We ran PW91 on Ta₂NbC₃ in P-3m1, no. 164 and found that its computed band gap is 0.0 eV.

We ran DFT (LDA) on PdCuAl4 in P4/mmm and found that its computed band gap is 0.0 eV.

When ZrGeSi₂O₈ in C2/m, no. 12 (under an applied pressure of 4 GPa) is calculated with HSE06@PBE, the computed band gap is 5.2 eV.

When Ge2ZrTiO6 in Pmm2 is calculated with DFT (r2SCAN), the computed band gap is 1.8 eV.